Relaxed structures from a DFT study of these cases:
- a 2-atom Ta cluster on monolayer MoSe2
- a single Ta adatom on monolayer MoSe2
- a 3-atom Ta cluster on monolayer MoSe2
- a 4-atom Ta cluster on monolayer MoSe2
- a 5-atom Ta cluster on monolayer MoSe2
- a 6-atom Ta cluster on monolayer MoSe2

They can include metastable forms and reference structures, such as a clean host or a free molecule. Learned potentials proposed many of the starting structures, and made any amorphous part.

A slab (Mo16Se32Ta5, net moment 3 μB), relaxed in r2SCAN+rVV10:
53
Lattice="13.2152 0 0 6.6076 11.4447 0 0 0 21.8" pbc="T T F"
Se 14.89 6.689 1.947
Se 1.653 0.905 1.97
Se 4.939 0.941 2.01
Se 8.227 0.964 1.968
Se 11.542 0.985 1.991
Se 3.337 3.823 1.961
Se 6.635 3.819 1.995
Se 13.185 3.826 2.01
Se 4.961 6.651 1.998
Se 8.284 6.669 2.037
Se 11.527 6.702 1.995
Se 6.613 9.467 1.958
Se 13.201 9.535 1.982
Se 16.525 9.534 1.962
Se 9.936 3.812 2.061
Se 9.905 9.566 2.052
Mo 9.862 0.008 3.606
Mo 1.683 2.849 3.575
Mo 4.974 2.861 3.636
Mo 16.497 5.722 3.642
Mo 13.229 5.808 3.61
Mo 4.955 8.57 3.638
Mo 14.874 8.583 3.622
Mo 6.568 11.368 3.587
Mo 13.215 11.426 3.645
Mo 3.299 0.04 3.688
Mo 8.257 2.834 3.662
Mo 11.573 2.849 3.707
Mo 6.617 5.713 3.669
Mo 9.94 5.729 3.709
Mo 8.239 8.585 3.683
Mo 11.581 8.592 3.667
Se 11.54 0.832 5.331
Se 8.257 0.932 5.317
Se 1.445 1.01 5.295
Se 3.301 3.762 5.324
Se 6.614 3.812 5.315
Se 13.375 3.961 5.32
Se 4.936 6.666 5.303
Se 8.255 6.676 5.34
Se 11.601 6.694 5.337
Se 14.877 6.707 5.305
Se 6.582 9.517 5.318
Se 13.241 9.535 5.311
Se 16.506 9.538 5.274
Se 5.026 1.008 5.4
Se 9.904 3.806 5.419
Se 9.916 9.532 5.382
Ta 11.818 2.764 6.948
Ta 3.131 0.291 6.974
Ta 0.708 1.215 7.744
Ta 2.948 2.687 7.748
Ta 13.945 3.833 7.788

A slab (Mo16Se32Ta5, net moment 1 μB), relaxed in r2SCAN+rVV10:
53
Lattice="13.2152 0 0 6.6076 11.4447 0 0 0 21.8" pbc="T T F"
Se 1.696 0.959 1.936
Se 11.519 0.959 1.935
Se 4.953 0.943 2.013
Se 8.261 0.943 2.012
Se 3.319 3.813 1.965
Se 6.607 3.831 2.01
Se 9.896 3.814 1.963
Se 13.216 3.809 1.951
Se 4.974 6.698 2.043
Se 8.242 6.697 2.044
Se 11.566 6.679 1.953
Se 14.864 6.68 1.953
Se 9.889 9.519 2.042
Se 13.216 9.538 1.995
Se 16.542 9.518 2.041
Se 6.608 9.51 2.058
Mo 13.215 0.096 3.565
Mo 1.657 2.857 3.611
Mo 11.558 2.857 3.61
Mo 9.953 5.713 3.616
Mo 13.215 5.721 3.614
Mo 16.478 5.713 3.615
Mo 11.577 8.55 3.643
Mo 14.854 8.55 3.644
Mo 3.282 0.003 3.668
Mo 9.932 0.003 3.667
Mo 4.952 2.868 3.655
Mo 8.263 2.868 3.654
Mo 6.607 5.715 3.695
Mo 8.269 8.576 3.725
Mo 18.161 8.577 3.724
Mo 13.216 11.436 3.666
Se 1.621 0.982 5.299
Se 4.949 0.962 5.311
Se 8.267 0.962 5.311
Se 11.593 0.983 5.298
Se 3.275 3.811 5.289
Se 6.608 3.788 5.338
Se 9.94 3.809 5.288
Se 13.214 3.813 5.26
Se 11.585 6.649 5.299
Se 14.846 6.648 5.298
Se 13.215 9.515 5.307
Se 4.905 6.587 5.392
Se 8.31 6.587 5.393
Se 10 9.553 5.397
Se 16.431 9.554 5.396
Se 6.608 9.752 5.374
Ta 5.1 8.621 7.056
Ta 8.114 8.622 7.057
Ta 6.607 6.614 7.672
Ta 6.606 10.558 7.862
Ta 6.606 8.481 9.317

A slab (Mo16Se32Ta5, net moment 1 μB), relaxed in r2SCAN+rVV10:
53
Lattice="13.2152 0 0 6.6076 11.4447 0 0 0 21.8" pbc="T T F"
Se 8.249 0.943 2.004
Se 4.959 0.974 1.991
Se 11.556 0.956 2.017
Se 3.35 3.837 1.95
Se 6.629 3.806 1.996
Se 9.926 3.807 2.003
Se 13.213 3.815 2.022
Se 4.963 6.672 1.966
Se 8.279 6.663 1.996
Se 11.569 6.688 2.004
Se 14.855 6.69 1.974
Se 6.612 9.489 1.95
Se 9.897 9.523 1.988
Se 13.197 9.547 2.003
Se 16.5 9.539 1.973
Se 1.613 0.977 2.057
Mo 1.736 2.999 3.644
Mo 6.613 5.72 3.641
Mo 16.517 5.739 3.62
Mo 14.862 8.586 3.649
Mo 18.157 8.578 3.619
Mo 19.741 11.31 3.641
Mo 9.959 11.413 3.627
Mo 6.589 -0.001 3.666
Mo 4.962 2.884 3.658
Mo 8.276 2.851 3.663
Mo 11.554 2.862 3.682
Mo 9.929 5.713 3.662
Mo 13.23 5.744 3.651
Mo 8.246 8.57 3.657
Mo 11.554 8.599 3.666
Mo 16.505 11.422 3.65
Se 1.625 0.966 5.178
Se 8.255 0.938 5.317
Se 6.634 3.822 5.306
Se 9.911 3.815 5.337
Se 4.947 6.683 5.28
Se 8.267 6.652 5.305
Se 11.576 6.686 5.317
Se 14.878 6.689 5.308
Se 13.216 9.536 5.319
Se 16.512 9.521 5.307
Se 4.951 0.986 5.361
Se 11.524 0.967 5.391
Se 13.183 3.838 5.396
Se 3.413 3.925 5.38
Se 6.568 9.395 5.376
Se 9.883 9.522 5.362
Ta 0.199 0.008 7.03
Ta 1.757 2.685 7.018
Ta 2.97 0.191 7.148
Ta 12.636 2.258 7.924
Ta 1.469 1.064 9.042

A slab (Mo16Se32Ta5, net moment 1 μB), relaxed in r2SCAN+rVV10:
53
Lattice="13.2152 0 0 6.6076 11.4447 0 0 0 21.8" pbc="T T F"
Se 8.24 0.904 1.868
Se 11.526 0.906 1.858
Se 9.88 3.812 1.882
Se 13.215 3.799 1.945
Se 4.938 6.596 1.901
Se 14.832 6.619 1.905
Se 8.257 6.7 1.921
Se 11.529 6.708 1.932
Se 6.584 9.466 1.902
Se 13.198 9.476 1.935
Se 16.484 9.452 1.905
Se 1.652 0.959 2.027
Se 3.288 3.713 2.025
Se 6.549 3.781 1.969
Se 9.9 9.621 2.018
Se 4.92 0.981 2.069
Mo 8.266 2.802 3.544
Mo 11.505 2.815 3.529
Mo 16.493 11.391 3.534
Mo 19.724 11.362 3.54
Mo 3.257 5.639 3.554
Mo 6.627 5.72 3.574
Mo 9.891 5.716 3.572
Mo 13.171 5.734 3.58
Mo 4.92 8.509 3.558
Mo 14.856 8.503 3.591
Mo 8.237 8.591 3.611
Mo 11.545 8.591 3.628
Mo 13.273 11.377 3.567
Mo 3.277 0.042 3.735
Mo 4.95 2.917 3.738
Mo 14.817 2.898 3.686
Se 1.416 0.935 5.234
Se 8.293 0.908 5.217
Se 11.494 0.91 5.195
Se 9.893 3.778 5.202
Se 13.061 3.854 5.215
Se 4.926 6.574 5.22
Se 8.261 6.678 5.244
Se 11.52 6.671 5.25
Se 6.532 9.479 5.238
Se 16.506 9.484 5.214
Se 5.15 0.942 5.325
Se 6.744 3.859 5.254
Se 14.863 6.547 5.28
Se 9.882 9.531 5.338
Se 13.243 9.485 5.262
Ta 3.27 4.203 6.025
Ta 3.204 1.084 7.069
Ta 14.5 2.76 7.077
Ta 5.21 2.85 7.08
Se 4.34 5.123 8.244
Ta 3.262 2.953 8.83

A slab (Mo16Se32Ta5, net moment 3 μB), relaxed in PBEsol:
53
Lattice="13.0708 0 0 6.5354 11.3196 0 0 0 21.5617" pbc="T T F"
Se 1.644 0.895 1.928
Se 8.135 0.955 1.927
Se 11.415 0.98 1.949
Se 3.299 3.779 1.915
Se 6.559 3.774 1.948
Se 11.4 6.631 1.933
Se 14.732 6.618 1.893
Se 6.541 9.37 1.907
Se 13.058 9.437 1.932
Se 16.345 9.433 1.913
Se 4.873 0.928 1.975
Se 9.837 3.762 2.019
Se 13.041 3.775 1.972
Se 4.904 6.579 1.95
Se 8.194 6.597 1.982
Se 9.799 9.472 2.005
Mo 1.67 2.812 3.546
Mo 6.5 11.253 3.549
Mo 9.758 0.006 3.571
Mo 4.915 2.83 3.601
Mo 8.164 2.803 3.626
Mo 6.544 5.65 3.623
Mo 13.083 5.75 3.556
Mo 16.309 5.657 3.597
Mo 4.901 8.482 3.594
Mo 8.151 8.496 3.634
Mo 11.459 8.495 3.618
Mo 14.711 8.49 3.578
Mo 13.067 11.301 3.61
Mo 3.253 0.038 3.668
Mo 11.454 2.807 3.686
Mo 9.837 5.67 3.658
Se 16.325 9.428 5.242
Se 11.416 0.807 5.307
Se 8.167 0.921 5.288
Se 1.424 1.003 5.267
Se 3.261 3.72 5.307
Se 6.536 3.774 5.283
Se 13.233 3.934 5.289
Se 4.88 6.595 5.261
Se 8.165 6.604 5.297
Se 11.479 6.617 5.298
Se 14.709 6.631 5.269
Se 6.516 9.419 5.283
Se 9.813 9.403 5.342
Se 13.095 9.427 5.278
Se 4.973 1 5.376
Se 9.791 3.769 5.365
Ta 3.101 0.236 6.925
Ta 11.699 2.74 6.913
Ta 0.702 1.186 7.741
Ta 2.963 2.619 7.702
Ta 13.826 3.782 7.743

A slab (Mo16Se32Ta5, net moment 3 μB), relaxed in rev-vdW-DF2:
53
Lattice="13.2148 0 0 6.6074 11.4444 0 0 0 21.7994" pbc="T T F"
Se 3.331 3.819 1.949
Se 14.891 6.689 1.924
Se 6.613 9.477 1.94
Se 16.525 9.536 1.941
Se 1.656 0.911 1.96
Se 4.93 0.941 2.003
Se 8.227 0.965 1.955
Se 11.545 0.984 1.98
Se 6.63 3.815 1.979
Se 9.945 3.806 2.048
Se 13.189 3.817 2.008
Se 4.959 6.651 1.98
Se 8.285 6.669 2.013
Se 11.528 6.704 1.965
Se 13.203 9.54 1.96
Se 9.905 9.575 2.034
Mo 9.864 0.004 3.609
Mo 1.689 2.842 3.594
Mo 4.97 2.862 3.641
Mo 16.49 5.721 3.638
Mo 13.226 5.815 3.599
Mo 4.954 8.574 3.633
Mo 14.873 8.584 3.616
Mo 6.574 11.376 3.595
Mo 13.213 11.425 3.646
Mo 3.288 0.041 3.702
Mo 8.255 2.835 3.664
Mo 11.577 2.836 3.722
Mo 6.617 5.712 3.663
Mo 9.946 5.732 3.698
Mo 8.24 8.588 3.674
Mo 11.584 8.591 3.657
Se 11.538 0.821 5.35
Se 8.256 0.931 5.334
Se 1.446 1.01 5.33
Se 6.612 3.816 5.332
Se 13.37 3.975 5.348
Se 4.935 6.667 5.311
Se 8.257 6.676 5.348
Se 11.602 6.696 5.346
Se 14.873 6.709 5.316
Se 6.585 9.515 5.332
Se 13.24 9.531 5.324
Se 16.505 9.532 5.291
Se 5.026 1.007 5.423
Se 3.303 3.763 5.354
Se 9.903 3.806 5.415
Se 9.919 9.515 5.388
Ta 3.134 0.262 7.009
Ta 11.842 2.752 6.996
Ta 2.992 2.654 7.796
Ta 13.969 3.818 7.832
Ta 0.726 1.219 7.858

A slab (Mo16Se32Ta5, net moment 1 μB), relaxed in PBEsol:
53
Lattice="13.0708 0 0 6.5354 11.3196 0 0 0 21.5617" pbc="T T F"
Se 3.305 3.785 1.915
Se 6.553 3.762 1.947
Se 4.908 6.6 1.918
Se 8.188 6.594 1.948
Se 14.688 6.622 1.918
Se 6.544 9.396 1.916
Se 13.052 9.443 1.937
Se 16.314 9.438 1.918
Se 1.629 0.946 2.004
Se 8.153 0.937 1.957
Se 11.427 0.946 1.96
Se 4.896 0.956 1.96
Se 9.822 3.762 1.97
Se 13.063 3.781 1.96
Se 11.434 6.62 1.958
Se 9.79 9.429 1.958
Mo 8.179 2.823 3.625
Mo 4.909 2.853 3.619
Mo 14.755 2.933 3.585
Mo 6.539 5.657 3.599
Mo 9.815 5.655 3.625
Mo 13.091 5.682 3.606
Mo 16.325 5.68 3.574
Mo 8.154 8.475 3.62
Mo 11.446 8.517 3.619
Mo 14.691 8.497 3.604
Mo 17.949 8.492 3.575
Mo 19.543 11.226 3.585
Mo 9.854 11.287 3.627
Mo 13.051 11.298 3.619
Mo 16.329 11.291 3.606
Mo 11.45 2.822 3.65
Se 1.585 0.974 5.155
Se 4.887 6.612 5.242
Se 8.163 0.921 5.274
Se 11.412 0.918 5.326
Se 6.556 3.788 5.278
Se 9.804 3.772 5.296
Se 13.079 3.807 5.327
Se 3.36 3.882 5.341
Se 8.167 6.578 5.277
Se 11.453 6.619 5.274
Se 14.714 6.62 5.27
Se 6.488 9.299 5.343
Se 13.067 9.435 5.303
Se 16.329 9.417 5.27
Se 4.93 0.99 5.376
Se 9.777 9.382 5.381
Ta 3.029 0.136 6.948
Ta 1.763 2.656 6.977
Ta 6.752 11.297 6.974
Ta 12.625 2.147 8.187
Ta 1.591 0.97 8.97

A slab (Mo16Se32Ta5, net moment 1 μB), relaxed in rev-vdW-DF2:
53
Lattice="13.2148 0 0 6.6074 11.4444 0 0 0 21.7994" pbc="T T F"
Se 3.343 3.829 1.946
Se 14.854 6.694 1.95
Se 6.616 9.496 1.947
Se 16.497 9.539 1.95
Se 8.243 0.947 1.987
Se 1.645 0.958 2.029
Se 4.951 0.967 1.993
Se 11.552 0.956 1.989
Se 6.623 3.805 1.98
Se 9.931 3.804 1.999
Se 13.208 3.823 1.989
Se 4.961 6.673 1.953
Se 8.275 6.668 1.981
Se 11.56 6.693 1.987
Se 9.898 9.532 1.991
Se 13.199 9.546 1.968
Mo 14.92 2.966 3.621
Mo 6.611 5.72 3.643
Mo 13.235 5.747 3.643
Mo 16.507 5.743 3.618
Mo 14.855 8.59 3.644
Mo 18.147 8.584 3.618
Mo 19.759 11.346 3.622
Mo 16.507 11.415 3.644
Mo 4.962 2.885 3.663
Mo 8.269 2.854 3.664
Mo 11.574 2.854 3.688
Mo 9.922 5.717 3.664
Mo 8.243 8.567 3.663
Mo 11.575 8.609 3.658
Mo 9.957 11.415 3.664
Mo 13.199 11.42 3.658
Se 1.596 0.987 5.213
Se 8.253 0.933 5.324
Se 6.63 3.826 5.329
Se 9.913 3.814 5.344
Se 4.94 6.685 5.295
Se 8.261 6.651 5.329
Se 11.579 6.691 5.324
Se 14.874 6.694 5.32
Se 16.506 9.522 5.32
Se 11.54 0.926 5.367
Se 4.983 0.998 5.423
Se 13.227 3.849 5.367
Se 3.389 3.919 5.394
Se 6.56 9.411 5.395
Se 9.887 9.49 5.426
Se 13.214 9.537 5.351
Ta 3.05 0.145 7.024
Ta 1.782 2.671 7.062
Ta 6.838 11.427 7.062
Ta 12.777 2.16 8.292
Ta 1.622 0.972 9.068

A slab (Mo16Se32Ta6, net moment 8 μB), relaxed in r2SCAN+rVV10:
54
Lattice="13.2152 0 0 6.6076 11.4447 0 0 0 21.8" pbc="T T F"
Se 4.93 0.951 1.974
Se 8.31 0.987 1.979
Se 3.284 3.81 1.954
Se 6.618 3.8 1.952
Se 9.935 3.838 2.047
Se 13.221 3.756 1.984
Se 11.574 6.641 1.976
Se 4.962 6.693 1.953
Se 8.276 6.655 1.977
Se 14.876 6.702 1.976
Se 9.874 9.546 1.978
Se 16.486 9.547 2.046
Se 6.555 9.562 1.981
Se 13.241 9.567 1.975
Se 1.661 0.92 2.05
Se 11.566 0.955 2.054
Mo 6.633 0.073 3.605
Mo 4.935 2.886 3.605
Mo 3.335 5.726 3.605
Mo 6.597 5.69 3.605
Mo 13.261 5.666 3.605
Mo 8.184 8.57 3.608
Mo 11.564 8.583 3.565
Mo 9.892 0.019 3.7
Mo 1.669 2.862 3.657
Mo 8.246 2.876 3.653
Mo 11.589 2.872 3.701
Mo 9.919 5.761 3.665
Mo 4.946 8.565 3.655
Mo 14.828 8.571 3.662
Mo 6.602 11.415 3.701
Mo 9.944 11.419 3.665
Se 5.024 1.04 5.338
Se 8.248 0.985 5.327
Se 3.328 3.827 5.289
Se 6.584 3.827 5.289
Se 13.247 3.811 5.33
Se 4.956 6.649 5.287
Se 14.907 6.579 5.338
Se 8.156 6.69 5.34
Se 11.807 6.756 5.346
Se 9.858 9.29 5.347
Se 6.584 9.51 5.33
Se 13.026 9.712 5.35
Se 1.68 0.938 5.385
Se 11.564 0.955 5.351
Se 9.905 3.843 5.385
Se 16.496 9.521 5.385
Ta 10.029 6.039 6.896
Ta 14.536 8.527 6.891
Ta 10.136 11.185 6.896
Ta 12.289 7.264 7.889
Ta 10.054 8.612 7.89
Ta 12.341 9.859 7.9

A slab (Mo16Se32Ta6), relaxed in r2SCAN+rVV10:
54
Lattice="13.2152 0 0 6.6076 11.4447 0 0 0 21.8" pbc="T T F"
Se 1.655 0.954 2.019
Se 4.953 0.952 2.014
Se 8.241 0.959 1.967
Se 11.587 0.955 1.971
Se 3.302 3.808 2.013
Se 6.603 3.796 1.967
Se 9.912 3.815 1.977
Se 13.224 3.796 1.977
Se 4.96 6.673 2.011
Se 8.273 6.695 1.971
Se 11.552 6.693 1.977
Se 14.857 6.67 2.011
Se 6.62 9.544 2.009
Se 9.913 9.54 2.019
Se 13.209 9.539 2.013
Se 16.519 9.542 2.011
Mo 9.908 0.05 3.615
Mo 8.257 2.859 3.636
Mo 11.565 2.858 3.637
Mo 3.297 5.709 3.646
Mo 6.649 5.694 3.615
Mo 9.91 5.725 3.637
Mo 13.175 5.699 3.628
Mo 4.977 8.596 3.644
Mo 14.852 8.584 3.646
Mo 3.304 0 3.678
Mo 6.622 0.013 3.658
Mo 13.204 0.007 3.666
Mo 4.974 2.867 3.659
Mo 14.852 2.866 3.668
Mo 8.26 8.57 3.665
Mo 11.561 8.568 3.668
Se 1.642 0.959 5.323
Se 4.97 0.962 5.319
Se 8.272 0.973 5.308
Se 11.547 0.971 5.307
Se 6.63 3.816 5.308
Se 9.91 3.814 5.286
Se 13.189 3.812 5.311
Se 5.04 6.632 5.34
Se 8.267 6.654 5.307
Se 11.547 6.654 5.311
Se 9.911 9.526 5.322
Se 16.523 9.632 5.34
Se 3.31 3.793 5.359
Se 14.776 6.623 5.368
Se 6.626 9.548 5.37
Se 13.2 9.554 5.359
Ta 16.527 5.918 7.071
Ta 15.04 8.493 7.071
Ta 17.981 8.474 7.074
Ta 4.621 6.891 9.139
Ta 15.223 6.881 9.124
Ta 16.537 9.14 9.139

A slab (Mo16Se32Ta6, net moment 4 μB), relaxed in r2SCAN+rVV10:
54
Lattice="13.2152 0 0 6.6076 11.4447 0 0 0 21.8" pbc="T T F"
Se 13.162 3.836 1.912
Se 5.015 6.698 1.932
Se 14.854 6.734 1.896
Se 1.645 0.892 1.958
Se 4.965 0.946 2.029
Se 8.287 0.96 2.032
Se 3.32 3.789 1.981
Se 9.886 3.785 2.009
Se 8.246 6.639 2.001
Se 11.53 6.688 1.978
Se 9.908 9.531 1.981
Se 6.611 9.553 2.03
Se 13.21 9.563 1.981
Se 16.525 9.586 2.002
Se 11.605 0.919 2.09
Se 6.599 3.787 2.059
Mo 14.759 2.822 3.542
Mo 16.527 5.827 3.53
Mo 11.573 2.878 3.643
Mo 13.241 5.752 3.579
Mo 8.282 8.549 3.643
Mo 11.567 8.597 3.643
Mo 14.862 8.598 3.621
Mo 18.139 8.566 3.636
Mo 0.081 0.002 3.706
Mo 9.906 0.011 3.716
Mo 4.965 2.82 3.693
Mo 8.258 2.838 3.707
Mo 6.58 5.717 3.681
Mo 9.903 5.697 3.655
Mo 9.898 11.441 3.66
Mo 13.249 11.438 3.671
Se 3.128 3.943 5.164
Se 13.214 3.858 5.249
Se 9.935 3.81 5.33
Se 4.905 6.665 5.309
Se 8.268 6.653 5.318
Se 11.589 6.668 5.276
Se 14.881 6.683 5.263
Se 6.611 9.424 5.302
Se 9.904 9.516 5.314
Se 13.227 9.515 5.309
Se 16.506 9.519 5.319
Se 4.955 0.851 5.38
Se 8.257 0.944 5.38
Se 1.837 1.097 5.446
Se 6.578 3.812 5.425
Se 11.581 0.996 5.556
Ta 4.504 2.838 6.986
Ta 6.9 11.341 6.954
Ta 2.749 4.587 7.531
Ta 13.539 4.082 7.815
Ta 12.421 1.857 7.911
Ta 1.966 1.981 7.92

A slab (Mo16Se32Ta6), relaxed in r2SCAN+rVV10:
54
Lattice="13.2152 0 0 6.6076 11.4447 0 0 0 21.8" pbc="T T F"
Se 1.651 0.937 1.998
Se 4.943 0.956 1.963
Se 8.279 0.972 2.002
Se 11.542 0.963 2.021
Se 3.308 3.792 1.951
Se 6.611 3.806 1.987
Se 13.207 3.757 1.953
Se 11.537 6.632 1.956
Se 4.993 6.695 1.969
Se 8.275 6.658 2.006
Se 14.881 6.717 2.019
Se 6.579 9.548 1.983
Se 13.241 9.535 2.02
Se 9.884 9.551 1.959
Se 9.906 3.848 2.054
Se 16.507 9.543 2.057
Mo 3.326 0.002 3.649
Mo 6.582 0.056 3.633
Mo 1.657 2.862 3.634
Mo 4.946 2.851 3.637
Mo 3.361 5.689 3.597
Mo 6.607 5.696 3.642
Mo 13.206 5.651 3.589
Mo 8.241 8.593 3.619
Mo 11.521 8.551 3.576
Mo 9.898 0.021 3.693
Mo 13.205 -0.001 3.659
Mo 8.232 2.867 3.667
Mo 11.586 2.872 3.677
Mo 9.925 5.774 3.686
Mo 4.97 8.571 3.673
Mo 14.873 8.609 3.721
Se 1.664 0.955 5.298
Se 4.942 0.967 5.324
Se 8.228 0.967 5.334
Se 11.576 0.969 5.333
Se 3.308 3.811 5.297
Se 6.585 3.811 5.319
Se 13.238 3.808 5.322
Se 14.899 6.522 5.275
Se 4.956 6.647 5.306
Se 6.623 9.546 5.311
Se 9.903 9.487 5.321
Se 13.043 9.615 5.307
Se 9.904 3.815 5.381
Se 8.182 6.747 5.398
Se 11.771 6.72 5.373
Se 16.584 9.568 5.385
Ta 10.035 5.994 6.977
Ta 14.782 8.572 7.012
Ta 14.987 6.215 7.732
Ta 10.188 8.442 7.719
Ta 12.431 7 7.843
Ta 12.477 9.568 7.825

A slab (Mo16Se32Ta6, net moment 2 μB), relaxed in r2SCAN+rVV10:
54
Lattice="13.2152 0 0 6.6076 11.4447 0 0 0 21.8" pbc="T T F"
Se 8.252 0.949 2.011
Se 11.571 0.949 2.01
Se 1.665 0.97 1.971
Se 4.942 0.97 1.971
Se 3.304 3.817 2.015
Se 6.601 3.818 2.013
Se 9.911 3.824 2.01
Se 13.221 3.819 2.013
Se 4.954 6.675 2.015
Se 8.239 6.68 1.971
Se 11.584 6.68 1.971
Se 14.868 6.675 2.015
Se 6.6 9.517 1.971
Se 9.912 9.537 1.975
Se 13.223 9.518 1.971
Se 16.519 9.53 2.013
Mo 3.304 0.002 3.635
Mo 8.249 2.867 3.646
Mo 11.573 2.867 3.646
Mo 9.911 5.772 3.62
Mo 8.258 8.583 3.635
Mo 11.565 8.583 3.635
Mo 6.65 11.42 3.62
Mo 13.172 11.42 3.62
Mo 16.519 11.432 3.647
Mo 1.655 2.845 3.663
Mo 4.953 2.845 3.663
Mo 3.304 5.722 3.676
Mo 6.621 5.733 3.663
Mo 13.202 5.733 3.663
Mo 4.971 8.59 3.664
Mo 14.851 8.589 3.664
Se 1.664 0.932 5.309
Se 4.943 0.932 5.31
Se 3.304 3.802 5.321
Se 4.966 6.682 5.321
Se 8.272 6.698 5.309
Se 11.551 6.698 5.309
Se 14.856 6.682 5.321
Se 6.633 9.537 5.309
Se 9.911 9.537 5.288
Se 13.19 9.537 5.31
Se 8.171 0.903 5.354
Se 11.652 0.902 5.354
Se 6.592 3.823 5.362
Se 13.23 3.823 5.362
Se 9.911 3.918 5.354
Se 16.519 9.52 5.362
Ta 9.912 0.203 7.068
Ta 8.435 2.761 7.067
Ta 11.387 2.76 7.067
Ta 8.614 1.158 9.139
Ta 11.21 1.158 9.139
Ta 9.912 3.406 9.138

A slab (Mo16Se32Ta6), relaxed in r2SCAN+rVV10:
54
Lattice="13.2152 0 0 6.6076 11.4447 0 0 0 21.8" pbc="T T F"
Se 4.892 0.952 1.851
Se 8.253 1.02 1.881
Se 11.572 0.992 1.914
Se 6.639 3.92 1.869
Se 9.903 3.87 1.931
Se 9.889 9.558 1.943
Se 13.172 9.575 1.861
Se 16.547 9.589 1.88
Se 1.636 1.03 2
Se 3.275 3.861 1.974
Se 4.928 6.697 1.986
Se 8.258 6.715 1.973
Se 11.575 6.684 1.981
Se 14.866 6.678 1.993
Se 6.609 9.579 1.965
Se 13.27 3.841 2.062
Mo 6.589 0.046 3.507
Mo 4.996 2.898 3.459
Mo 14.86 8.711 3.511
Mo 3.278 0.018 3.597
Mo 9.899 0.046 3.552
Mo 13.181 0.048 3.621
Mo 8.23 2.911 3.567
Mo 11.501 2.858 3.592
Mo 9.908 5.741 3.625
Mo 6.592 5.754 3.617
Mo 8.256 8.62 3.623
Mo 11.572 8.63 3.588
Mo 18.146 8.635 3.599
Mo 1.759 2.881 3.724
Mo 3.326 5.703 3.664
Mo 13.209 5.771 3.659
Se 4.948 1.007 5.163
Se 8.223 0.987 5.19
Se 14.898 6.895 5.218
Se 13.219 9.631 5.203
Se 16.493 9.61 5.221
Se 1.645 0.954 5.335
Se 11.504 0.965 5.258
Se 13.139 3.702 5.307
Se 9.862 3.826 5.261
Se 6.547 3.854 5.257
Se 4.939 6.692 5.331
Se 8.25 6.706 5.271
Se 11.543 6.744 5.322
Se 6.583 9.571 5.268
Se 9.922 9.569 5.26
Ta 3.927 3.491 5.913
Ta 13.489 5.63 6.883
Ta 16.235 5.736 6.995
Ta 14.825 3.171 7.107
Se 3.8 1.983 8.1
Ta 3.333 4.195 9.123
Ta 14.445 5.263 9.093

A slab (Mo16Se32Ta6, net moment 4 μB), relaxed in PBEsol:
54
Lattice="13.0708 0 0 6.5354 11.3196 0 0 0 21.5617" pbc="T T F"
Se 14.695 6.663 1.847
Se 1.613 0.873 1.908
Se 3.292 3.746 1.939
Se 13.014 3.794 1.86
Se 4.965 6.63 1.883
Se 11.403 6.617 1.932
Se 9.799 9.428 1.933
Se 13.068 9.457 1.936
Se 4.907 0.939 1.982
Se 11.478 0.904 2.039
Se 8.195 0.95 1.983
Se 6.531 3.749 2.007
Se 9.777 3.745 1.961
Se 8.156 6.568 1.96
Se 6.534 9.456 1.994
Se 16.345 9.479 1.96
Mo 14.594 2.786 3.497
Mo 13.102 5.687 3.534
Mo 16.352 5.768 3.49
Mo 11.445 2.842 3.601
Mo 9.798 5.632 3.616
Mo 6.501 5.653 3.642
Mo 8.193 8.464 3.605
Mo 11.44 8.506 3.604
Mo 14.7 8.499 3.586
Mo 17.94 8.467 3.605
Mo 9.782 11.315 3.613
Mo 13.101 11.313 3.63
Mo 0.073 0.007 3.683
Mo 9.799 0.013 3.676
Mo 4.926 2.791 3.655
Mo 8.168 2.81 3.666
Se 3.099 3.887 5.102
Se 13.072 3.815 5.215
Se 11.468 6.593 5.239
Se 14.72 6.598 5.237
Se 4.898 0.837 5.345
Se 8.161 0.935 5.346
Se 9.832 3.767 5.298
Se 4.843 6.581 5.292
Se 8.179 6.582 5.282
Se 6.537 9.317 5.277
Se 9.793 9.419 5.286
Se 13.082 9.411 5.276
Se 16.323 9.415 5.291
Se 1.822 1.101 5.398
Se 6.522 3.777 5.401
Se 11.443 0.992 5.5
Ta 4.492 2.832 6.922
Ta 6.826 11.24 6.918
Ta 2.756 4.608 7.447
Ta 12.278 1.894 7.844
Ta 13.405 4.112 7.753
Ta 1.959 2.012 7.87

A slab (Mo16Se32Ta6, net moment 4 μB), relaxed in rev-vdW-DF2:
54
Lattice="13.2148 0 0 6.6074 11.4444 0 0 0 21.7994" pbc="T T F"
Se 1.634 0.893 1.944
Se 13.162 3.834 1.898
Se 5.012 6.699 1.916
Se 14.857 6.731 1.879
Se 4.961 0.948 2.012
Se 8.283 0.961 2.011
Se 3.322 3.79 1.973
Se 6.601 3.789 2.037
Se 9.889 3.786 1.992
Se 8.246 6.64 1.988
Se 11.531 6.687 1.962
Se 9.907 9.532 1.961
Se 6.608 9.557 2.021
Se 13.211 9.561 1.962
Se 16.524 9.582 1.984
Se 11.605 0.92 2.073
Mo 14.758 2.82 3.548
Mo 16.529 5.829 3.536
Mo 11.572 2.875 3.647
Mo 13.245 5.751 3.579
Mo 8.284 8.555 3.642
Mo 11.567 8.599 3.64
Mo 14.862 8.594 3.62
Mo 18.137 8.563 3.639
Mo 0.074 0.005 3.72
Mo 9.905 0.011 3.709
Mo 4.978 2.821 3.694
Mo 8.258 2.841 3.704
Mo 6.574 5.715 3.679
Mo 9.905 5.695 3.655
Mo 9.891 11.438 3.653
Mo 13.246 11.435 3.667
Se 3.142 3.93 5.17
Se 9.933 3.81 5.348
Se 13.214 3.861 5.272
Se 4.903 6.662 5.335
Se 8.268 6.654 5.331
Se 11.59 6.67 5.289
Se 14.88 6.682 5.282
Se 6.61 9.42 5.323
Se 9.904 9.518 5.332
Se 13.226 9.514 5.323
Se 16.503 9.521 5.335
Se 4.954 0.849 5.391
Se 8.254 0.944 5.391
Se 6.591 3.816 5.447
Se 1.832 1.102 5.452
Se 11.574 0.998 5.56
Ta 4.524 2.841 7.021
Ta 6.905 11.35 6.997
Ta 2.778 4.614 7.555
Ta 12.417 1.879 7.94
Ta 13.559 4.11 7.856
Ta 1.973 2.005 7.953
